{"formula": "dangling orbital on arsenic back-bonded to two Ga atoms close to where Al₂O₃ meets the As-terminated (001) face of GaAs", "case": "0.7 Å into the GaAs from interface 1, the upper As-terminated (001) face of GaAs against Al2O3, total charge -1, reaction: As-H + H in a bond of the channel → bare As + H2", "xc": "r2SCAN", "remark": "one path at one site in one model; the bonds that change differ from those named; the H2 is bound to the site; an end point may not be fully relaxed; not checked against measurements", "energy of the initial state relative to the neutral dangling bond alone, H2 in the gas and an electron at the conduction edge of GaAs [eV]": -1.41}